Computed values

Within r²SCAN+rVV10//rev-vdW-DF2, the reaction Me-amd* → CH3CNCH3* + CH3N* on Al/Sc-terminated Al3Sc(111) (Me-amd: N,N'-dimethylacetamidinate) (remark: not checked against measurements) is found to have a ΔE of reaction with adsorbates at infinite separation of -1.03 eV.
An inhibitor layer of methoxytrimethylsilane (bound by SiMe3(OMe) + H* → SiC3H9* + CH4O) on methylated amorphous SiO2 (a model of SiOCH), with 2.8 Si-CH3 and 1.4 OH per nm² (1.45 nm² cell) was studied in optB88-vdW//r²SCAN+rVV10 (remark: r2SCAN+rVV10 missed its lab check on layers' densities and losses; another form might fill its gaps; one patch of a glass that a learned potential made; the slab may have a lower form; this layer may not form), where its reaction energy per added molecule from 0 to 0.7 per nm² equals -0.56 eV and its reaction energy per added molecule from 0.7 to 1.4 per nm² equals 0.69 eV.
the adsorbed-state dissociation Hf(N(CH3)2)(NH)* → Hf(NH)* + N(CH3)2* on HfN(100) terminated by both Hf and N was studied in r²SCAN+rVV10//rev-vdW-DF2 (remark: the same calculation in rev-vdW-DF2 missed its lab check; the program warned about an electronic state), where its activation energy from the adsorbed reactant equals 1.39 eV.
hydrogen substituting for oxygen (H_O) in a-InGaZnO4 at a low density of 4.75 g/cm³ (0 charge state, H–Zn and H–In bond lengths 1.68 and 2.13 Å, shortest H···O distance 2.69 Å) was studied in r²SCAN (remark: a learned potential made the glass), where its H Bader charge equals -0.46 e.
Within ωB97M-V//ωB97X-D3(BJ), gas-phase cleavage of Ir(NH2)3⁺ into Ir(NH2)2 and NH2 with charge retention on NH2 (remark: not checked against measurements; includes a large, rough spin-orbit shift) is found to have a dissociation energy at 0 K of 6.77 eV.
Within r²SCAN, H diffusing interstitially in TaN [P-6m2, #187] (highest saddle point for 3D diffusion, H coordinated by 1 N, host N displaced from lattice sites) (remark: rough, from a coarse k-mesh) is found to have a defect relaxation volume of 3.9 Å3.
Within scalar-relativistic LDA, the isolated neutral Ga–Mo diatomic system (lowest state found, E(AB) − E(A) − E(B)) (remark: not checked against measurements) is found to have a pair interaction energy at an interatomic distance of 2.2 Å of -1.530 eV and a pair interaction energy at an interatomic distance of 2.4 Å of -1.867 eV.
Tricarbonyl(2,3-dimethylbutadiene)ruthenium adsorbed on a full inhibitor layer of ethanol (bound by EtOH → C2H5O* + ½ H2; 5.7 per nm²), less one molecule per cell, on clean Ru(0001) (1.57 nm² supercell) was studied in r²SCAN+rVV10 (remark: it binds more strongly between the inhibitors), where its shortest distance from the molecule's O to an inhibitor's H equals 2.66 Å, its z-position of the precursor Ru relative to the top heavy atom of the undisturbed layer equals 2.9 Å and its Bader charge of the adsorbate equals -0.01 e.
Within ωB97X-D3(BJ), gaseous [(InCl3)2]⁺ (doublet, cation of: indium trichloride dimer) is found to have an In–In interatomic distance of 3.312 Å and a minimum In-Cl distance of 2.242 Å.
the isolated neutral Al–Zr diatomic system (spin treatment: unrestricted, state: lowest found) was studied in scalar-relativistic r²SCAN, where its difference between the numbers of majority- and minority-spin electrons at 1.8 Å equals 1, its difference between the numbers of majority- and minority-spin electrons at 2 Å equals 1, its difference between the numbers of majority- and minority-spin electrons at 2.2 Å equals 5 and its difference between the numbers of majority- and minority-spin electrons at 2.4 Å equals 5.
the gas-phase ion-pair formation e⁻ + InH2(hmds) → InH2⁺ + hmds⁻ + e⁻ (hmds: bis(trimethylsilyl)amido) was studied in PBE0-D3(BJ)//ωB97X-D3(BJ) (remark: not checked against measurements), where its 0 K thermochemical limit for the reaction equals 7.63 eV.
a regular Si-Si bond near the SiO2/strained-Si0.75Ge0.25(001) interface (lattice-matched in plane to Si) (depth in Si0.75Ge0.25 = 1.6 Å relative to interface 1, first-shell neighbours 1×O, 3×Si) was studied in r²SCAN (remark: one site in one model; the same calculation in HSE06 missed its lab check), where its effective Hubbard correlation energy U of the defect at charge +1 equals -0.77 eV.
One triplet O2 molecule in glassy Si2N2O (most favorable site in one cell, center to nearest glass atom 2.42 Å before insertion, shortest contact after insertion 2.54 Å for O–O) was studied in PBE0-D3(BJ) on r²SCAN+rVV10 geometries (remark: not checked against measurements; a learned potential made the glass; the search can miss sites where the gas takes an electron or reacts), where its ΔE_sol (free gas → dissolved state, negative if exothermic) equals 0.50 eV.
Within DD-RSH-CAM, Cd incorporated on the Ga sublattice in monoclinic Ga2O3 (4i lattice site, nearest-neighbour shell of 6 O atoms, mean separation 2.00 Å) (remark: may be too shallow; this method missed its lab check on levels) is found to have a zero-phonon line energy E_ZPL for capture of an electron by the defect with charge 0 of 3.61 eV, a reorganisation energy λ for electron capture by a centre of charge 0 of 1.37 eV, a mean phonon energy ħω for electron capture at q = 0 of 51 meV, a lower-bound estimate of the Huang–Rhys parameter S for electron trapping in charge state 0 of 26.9, a classical electron capture barrier for charge state 0 of 0.91 eV and a PL band maximum ħω_max for radiative capture of a CBM electron in charge state 0 of 2.24 eV.
An O atom (bonded to 2 Si at 1.62 to 1.63 Å with an angle of 125°; 5.0 Å into the amorphous SiO2 from the interface at the Si face (0001) of 4H-SiC) in a stack of model 3 of the polar SiO2/4H-SiC interfaces was studied in PBEsol ΔSCF on HSE06 geometries (remark: atoms' shifts narrowly missed their lab check; one small model of the interface), where its O 1s XPS peak shift towards higher binding energy from the average position inside the amorphous SiO2 equals -0.16 eV, its initial-state O 1s core-level shift with respect to the average line position inside the a-SiO2 equals -0.09 eV and its final-state contribution to the O 1s core-level shift relative to the mean line inside the amorphous SiO2 equals -0.07 eV.
Within PBE0-D3(BJ), the gas-phase reaction Cu(dmae) → Cu + dmae (dmae: 2-dimethylaminoethoxo) is found to have a d(Cu-O) to the leaving ligand in the reactant of 1.864 Å, a d(Cu-N) to the leaving ligand in the reactant of 2.062 Å, a sum of Wiberg-Mayer bond orders to the leaving ligand of 0.68, a q_Bader(leaving ligand) in the reactant of -0.57 e and a non-ZPE-corrected dissociation energy to fragments in their unrelaxed geometries of 305 kJ/mol.
Within r²SCAN + Boltzmann transport with a constant mean free path, Mo6SbS8 [R-3, #148] (crystal structure from r2SCAN) (remark: not checked against measurements) is found to have a three-axis-averaged transverse orbital Δρ/ρ(0) at Bℓ = 100 T nm (ℓ the mean free path) of 1.8 %, a three-axis-averaged transverse orbital Δρ/ρ(0) at Bℓ = 1000 T nm (ℓ the mean free path) of 44 %, a longitudinal Lorentz-force magnetoresistance Δρ/ρ0 (three-axis mean, B × mean free path = 100 T nm) of 0.97 % and a longitudinal Lorentz-force magnetoresistance Δρ/ρ0 (three-axis mean, B × mean free path = 1000 T nm) of 24 %.
the gas-phase reaction TiCp2(OEt)2 → TiCp2(OEt) + OEt was studied in PBE0-D3(BJ) (remark: not checked against measurements), where its BDE at 298 K equals 258.7 kJ/mol and its reaction entropy at 298 K and 1 bar equals 216 J/(mol K).
The etch step (*Ge)2(*GeH)GeF + HF(g) + NH3(g) → (*Ge)(*GeH)GeF2 + *GeH + NH3(g) (HF breaking the Ge-Ge back bond, with NH3 as the proton's relay) on Ge(100)-(2×1), with one H on each dimer atom (1.28 nm² cell) was studied in r²SCAN+rVV10 (remark: this method missed its lab check on barriers; a higher saddle may lie on the way; the saddle covers only a later part of the step), where its forward barrier from the adsorbed state equals 1.48 eV and its transition-state energy minus the sum of the isolated reactant energies equals 0.22 eV.
An In atom (bonded to 6 O at 2.08 to 2.35 Å) in amorphous In-Ga oxide (In:Ga = 1:1) (defect-free, quenched sample 4) was studied in HSE06 on r²SCAN geometries (remark: such values missed their lab check, which had only other elements; a learned potential made the glass; the sign means little, as η is near 1), where its ¹¹⁵In C_Q equals -171 MHz.
Within r²SCAN+rVV10, HfO2:Ca (Pca2₁, 3.12% cation-site substitution, 1.56% of O sites vacant for charge balance) (0% biaxially strained (001) film, disorder represented by a single Hf31CaO63 SQS, concerted polarization flip, polar and spacer layers exchanging roles) (remark: the band's highest image may be no saddle) is found to have a volume per cation at the transition state of 33.27 Å3 and a theoretical Eg (at the transition state) of 4.5 eV.
Within harmonic transition-state theory on rev-vdW-DF2, the WOF4* + B* → WOF3* + BF* step on the (110) surface of W (remark: this method missed its lab check on barriers) is found to have a log10 of the forward reaction rate per site in s⁻¹ at unit coverages and 200 °C of 5.7, a log10 of the forward reaction rate per site in s⁻¹ at unit coverages and 300 °C of 7.0, a log10 of the forward reaction rate per site in s⁻¹ at unit coverages and 400 °C of 8.0 and a log10 of the reverse rate coefficient in s⁻¹ per surface site at 300 °C, for unit coverages of the reacting species of -3.9.
Within r²SCAN, the APB on (110) in InAs [F-43m, #216] (after in-plane rigid-body translation from the ideal structure, 3% compressive strain normal to the plane, including work against the constant stress) is found to have a normal displacement across the fault (positive for expansion) of 0.032 Å.
Within transition-state theory on ωB97M(2)//PBE0-D3(BJ), the gas-phase reaction Hf(tBu)(OMe)3 → HfH(OMe)3 + Me2C=CH2 (remark: not checked against measurements) is found to have a log10 of the high-pressure-limit rate constant in s⁻¹ at 200 °C of -4.0, a log10 of the high-pressure-limit rate constant in s⁻¹ at 300 °C of -0.9 and a log10 of the high-pressure-limit rate constant in s⁻¹ at 400 °C of 1.2.